Simulation summary

crystal; space group; case; theory; heat of formation [eV atom⁻¹]
Sr7Cu16FeO24; Cm; -; r2SCAN+U; -1.49
ErAsSe; Pnma; -; vdW-DF3-opt2; -1.49
OsVTa2; Fm-3m, no. 225; -; DFT (r2SCAN); -0.39
In2AsSe; P-3m1, no. 164; no spin; r2SCAN+rVV10; -0.47
GaMgAgTe3; P-4, no. 81; -; HSE06+D3; -0.51
IrTcTi2; Fm-3m, no. 225; -; r2SCAN+rVV10; -0.93
SbAs7Te8Se4; R3m, no. 160; no spin; HSE06+D3; -0.06
PdSeO3; C2/m; -; r2SCAN+rVV10; -0.70
CaAs3; C2/m; -; hybrid DFT (HSE06); -0.59
Ga2FeSe4; I-4, no. 82; -; DFT (r2SCAN); -0.61
Sr4Ta3O10; I4/mmm; -; DFT (r2SCAN); -3.10
A15 AuNb3; -; -; DFT (r2SCAN); -0.13